[RPBE on rescaled rev-vdW-DF2 geometries] Ti5Si3(0001) slab with one Zr atom substituted at the Ti site 1.1 Å below its Si/Ti-terminated surface (remark: the same calculation in rev-vdW-DF2 missed its lab check on pure metals): ΔE_sub (Zr from Zr(s), Ti to Ti(s)) = 0.25 eV, solute segregation energy (zero at the corresponding site 3.8 Å deep, negative where this site is more stable) = -0.38 eV